Calculated properties

Formula & Space group & Method & Result \\
\hline
CrAsS4 & C2/m & r2SCAN+rVV10 & monolayer electron affinity 5.90 eV; monolayer thickness excluding van der Waals radii 2.74 Å; basal spacing of the crystal 5.76 Å; shortest interatomic distance between layers 3.59 Å \\
BSe & P-3m1, No. 164 & r2SCAN+rVV10 & monolayer electron affinity 2.67 eV; monolayer thickness excluding van der Waals radii 3.52 Å; relaxation strain of the exfoliated layer 0.0 %; basal spacing of the crystal 7.17 Å; shortest interatomic distance between layers 4.11 Å \\
Mn$_{3}$PtO$_{8}$ & R-3m, No. 166 & r2SCAN+U+rVV10 & monolayer electron affinity 6.18 eV; M$_{tot}$ (monolayer) 9 μB per formula unit; monolayer thickness excluding van der Waals radii 1.93 Å; relaxation strain of the exfoliated layer -0.3 %; basal spacing of the crystal 4.37 Å; shortest interatomic distance between layers 2.95 Å \\
LuTeBr & Pmmn & r2SCAN+rVV10 & monolayer electron affinity 3.87 eV; monolayer thickness excluding van der Waals radii 5.99 Å; basal spacing of the crystal 8.05 Å; shortest interatomic distance between layers 4.00 Å \\
Bi$_{2}$TeSe$_{2}$ & R-3m, No. 166 & r2SCAN+rVV10 & monolayer electron affinity 4.70 eV; monolayer thickness excluding van der Waals radii 7.28 Å; relaxation strain of the exfoliated layer -0.5 %; basal spacing of the crystal 9.96 Å; shortest interatomic distance between layers 3.66 Å \\
LiInCl$_{4}$ & C2/m, No. 12 & r2SCAN+rVV10 & monolayer electron affinity 4.20 eV; monolayer thickness excluding van der Waals radii 2.93 Å; relaxation strain of the exfoliated layer 0.0 %; basal spacing of the crystal 5.84 Å; shortest interatomic distance between layers 3.65 Å \\
HfMo$_{2}$O$_{8}$ & P-3m1, No. 164 & r2SCAN+rVV10 & monolayer electron affinity 5.27 eV; monolayer thickness excluding van der Waals radii 6.90 Å; relaxation strain of the exfoliated layer -0.2 %; basal spacing of the crystal 5.64 Å; shortest interatomic distance between layers 3.12 Å \\
PbS$_{2}$O$_{3}$ & Pbca, No. 61 & r2SCAN+rVV10 & monolayer electron affinity 2.42 eV; monolayer thickness excluding van der Waals radii 6.71 Å; basal spacing of the crystal 8.03 Å; shortest interatomic distance between layers 3.08 Å \\
CdGeI$_{4}$ & C2/m, No. 12 & r2SCAN+rVV10 & monolayer electron affinity 3.77 eV; monolayer thickness excluding van der Waals radii 3.50 Å; relaxation strain of the exfoliated layer 0.0 %; basal spacing of the crystal 6.91 Å; shortest interatomic distance between layers 4.20 Å \\
RuOF$_{2}$ & Pca2$_{1}$, No. 29 & r2SCAN+rVV10 & monolayer electron affinity 7.83 eV; monolayer thickness excluding van der Waals radii 5.61 Å; relaxation strain of the exfoliated layer 0.0 %; basal spacing of the crystal 7.39 Å; shortest interatomic distance between layers 2.72 Å \\
SnSe & Fmm2, No. 42 & r2SCAN+rVV10 & monolayer electron affinity 3.22 eV; monolayer thickness excluding van der Waals radii 2.89 Å; basal spacing of the crystal 6.37 Å; shortest interatomic distance between layers 3.53 Å \\
C6H12CaMnO12 & C2/c & r2SCAN+U+rVV10 & monolayer electron affinity 1.75 eV; M$_{tot}$ (monolayer) 5 μB per formula unit; monolayer thickness excluding van der Waals radii 6.65 Å; basal spacing of the crystal 5.75 Å; shortest interatomic distance between layers 1.82 Å \\
Sb$_{2}$AsS$_{2}$ & C2/m, No. 12 & r2SCAN+rVV10 & monolayer electron affinity 3.47 eV; monolayer thickness excluding van der Waals radii 2.78 Å; basal spacing of the crystal 5.44 Å; shortest interatomic distance between layers 3.42 Å \\
LiAuI$_{4}$ & P2$_{1}$/c, No. 14 & r2SCAN+rVV10 & monolayer electron affinity 5.33 eV; monolayer thickness excluding van der Waals radii 3.58 Å; basal spacing of the crystal 6.49 Å; shortest interatomic distance between layers 3.81 Å \\
SrBi$_{2}$O$_{4}$ & C2/m, No. 12 & r2SCAN+rVV10 & monolayer electron affinity 1.30 eV; monolayer thickness excluding van der Waals radii 6.76 Å; basal spacing of the crystal 9.59 Å; shortest interatomic distance between layers 3.40 Å \\
FeTaSe$_{3}$ & P2$_{1}$/m, No. 11 & r2SCAN+rVV10 & monolayer electron affinity 5.25 eV; monolayer thickness excluding van der Waals radii 4.09 Å; relaxation strain of the exfoliated layer 0.0 %; basal spacing of the crystal 6.32 Å; shortest interatomic distance between layers 3.63 Å \\
ThSe$_{2}$Cl$_{2}$ & C2/m, No. 12 & r2SCAN+rVV10 & monolayer electron affinity 3.97 eV; monolayer thickness excluding van der Waals radii 4.47 Å; basal spacing of the crystal 6.36 Å; shortest interatomic distance between layers 3.35 Å \\
C4H5GdN2O7S & P21/c & r2SCAN+rVV10 & monolayer electron affinity 0.21 eV; M$_{tot}$ (monolayer) 7 μB per formula unit; monolayer thickness excluding van der Waals radii 12.50 Å; basal spacing of the crystal 10.57 Å; shortest interatomic distance between layers 2.17 Å \\
TaHS2 & R3m & r2SCAN+rVV10 & monolayer electron affinity 4.09 eV; monolayer thickness excluding van der Waals radii 3.25 Å; relaxation strain of the exfoliated layer 0.0 %; basal spacing of the crystal 6.33 Å; shortest interatomic distance between layers 3.63 Å \\
Na$_{2}$BiCl$_{6}$ & C2/m, No. 12 & r2SCAN+rVV10 & monolayer electron affinity 7.31 eV; M$_{tot}$ (monolayer) 1 μB per formula unit; monolayer thickness excluding van der Waals radii 2.94 Å; basal spacing of the crystal 5.80 Å; shortest interatomic distance between layers 3.61 Å \\
C$_{8}$H$_{8}$Cu$_{3}$I$_{3}$N$_{6}$S & P-1, No. 2 & r2SCAN+rVV10 & monolayer electron affinity 1.94 eV; monolayer thickness excluding van der Waals radii 13.62 Å; basal spacing of the crystal 10.79 Å; shortest interatomic distance between layers 2.35 Å \\
HgTcF$_{6}$ & C2/m, No. 12 & r2SCAN+rVV10 & monolayer electron affinity 5.60 eV; monolayer thickness excluding van der Waals radii 2.57 Å; basal spacing of the crystal 3.91 Å; shortest interatomic distance between layers 2.69 Å \\
Bi$_{2}$Sn$_{2}$Te$_{5}$ & P-3m1, No. 164 & r2SCAN+rVV10 & monolayer electron affinity 4.25 eV; monolayer thickness excluding van der Waals radii 14.89 Å; relaxation strain of the exfoliated layer -0.3 %; basal spacing of the crystal 17.76 Å; shortest interatomic distance between layers 3.88 Å \\
ZrSn$_{2}$F$_{8}$ & C2/m, No. 12 & r2SCAN+rVV10 & monolayer electron affinity 1.93 eV; monolayer thickness excluding van der Waals radii 3.19 Å; basal spacing of the crystal 5.24 Å; shortest interatomic distance between layers 3.11 Å \\